DFT results

| compound | symmetry | theory | remark | energy of mixing from SiO2 and SnO2 in the P6322 structure [meV/atom] |
|---|---|---|---|---|
| ordered Sn₀.₂₅Si₀.₇₅O₂ | P3, No. 143 | WC | doubtful: it includes the strain energy of another functional's geometry | 9.378 |